Calculated properties

ωB97X-D3(BJ) run on gaseous SbO2(OH)⁺, doublet, cation of: hydroxodioxoantimony finished: max Hirshfeld ρ_spin (one lone O on the central Sb) = 0.97, Hirshfeld ρs(OH ligand) = 0.01